[r²SCAN+D3(BJ)] Hf1 Se4 W1 in #8: formation energy = -0.88 eV per atom
[MACE-MPA-0 (machine-learned potential)] Y2TeO6 in R-3: formation energy = -2.60 eV per atom
[PET-MAD-S 1.6 (machine-learned potential)] Ge1 Pd1 Pt1 Si1 in #11: formation energy = -0.52 eV per atom
[MACE-MPA-0 (machine-learned potential)] ordered Sn₀.₅Si₀.₅O₂ in #82: formation energy = -2.22 eV per atom
[LDA] Al1 Co2 Nb1 in #123 (remark: doubtful: it includes the strain energy of another functional's geometry): formation energy = -0.41 eV per atom
[PET-OMat-S (machine-learned potential)] ordered In₀.₅Ga₀.₅As in #156: formation energy = -0.25 eV per atom
[PBE] NbWS4 in Pm, sheet, 1 layer (remark: doubtful: it includes the strain energy of another functional's geometry): formation energy = -1.00 eV per atom
[SCAN] Mg1 Te3 Zn2 in #156 (remark: doubtful: it includes the strain energy of another functional's geometry): formation energy = -0.63 eV per atom
[PBE] Ag1 Co3 in #221: formation energy = 0.35 eV per atom
[PET-OMat-S (machine-learned potential)] As2 Pd1 in #15: formation energy = -0.26 eV per atom
[PBEsol] Ge2 La2 Sn1 Zn6 in #38: formation energy = -0.44 eV per atom
[RPBE] Co1 Rh1 in #187 (remark: doubtful: it includes the strain energy of another functional's geometry): formation energy = 0.03 eV per atom